Simulation summary

Q: What does r²SCAN on r²SCAN+rVV10 geometries give for an N atom (in C8H24N4Ta; bonded to 2 C and Ta; N-C 1.45 Å, N-Ta 2.04 Å) of reacted Ta(NMe2)5 (split into C8H24N4Ta (on Al and Ru), C2H5N (on Al and Ru) and H (on Ru)) on clean RuAl(110) (coverage 1.00 per nm²) (remark: other products may be lower; the hole is probably overscreened in this small cell; a charge-transfer final state, so the main line may lie higher)?
A: The Bader charge on core-ionised N, counting the hole's positive charge is -1.19 e and the change in adsorbate Bader electron population from the ground state to the core-hole state (overestimates electron transfer) is 0.84.

Q: What does r²SCAN on r²SCAN+rVV10 geometries give for an N atom (bonded to 2 C and Si, and to Hf of the surface) of intact adsorbed trimethyl(pyrrolidino)silane on HfO₂(1̄11) (monoclinic, hydroxylated, 2.3 terminal OH nm⁻² + 2.3 bridging OH nm⁻²) (coverage 0.76 per nm²)?
A: The ground-state q_Bader(N) is -1.43 e, the Bader charge on core-ionised N, counting the hole's positive charge is -1.28 e and the change in adsorbate Bader electron population from the ground state to the core-hole state (overestimates electron transfer) is 0.16.